crystal; symmetry; experimental value; functional; result
Ag6SiWO8; R3; -; mBJ; electron effective mass m* 0.60 m_0
wurtzite zinc oxide; -; shear modulus 45.6 GPa (polycrystal, 298 K, density 5700 kg/m3, read from graph), Young's modulus 120 GPa (303 K), transverse speed of sound 2.72 km/s, Debye temperature 416 K (wurtzite, extrapolated to 0 K); PBE+D3(BJ); "Hill-averaged shear modulus G_H 39.18 GPa; Young's modulus E in the Hill approximation 107.3 GPa; E − E_ZB -6.33 meV/atom; polycrystalline shear wave velocity 2.654 km/s; Debye temperature (elastic) 387.4 K"